DFT results

formula, space group, functional, result
tetragonal Th2MgH6, No. 139, r2SCAN+rVV10, bulk modulus B 79 GPa
trigonal Rb3LuAs2O6, No. 164, DFT-HSE06, net magnetic moment μ 0.00 μB/atom